formula; symmetry; theory; remark; ΔHf [eV atom⁻¹]
trigonal Ti₃VSi₂N₂; P-3m1; r2SCAN; -; -1.2
monoclinic Al₃Cu₇; Cm; HSE06; doubtful: it includes the strain energy of another functional's geometry; -0.1
rhombohedral K₂Li₂SrP₂; R-3m; MACE-MPA-0 (machine-learned potential); -; -0.6
cubic Cs₂TlBiCl₆; Fm-3m; r2SCAN; -; -1.6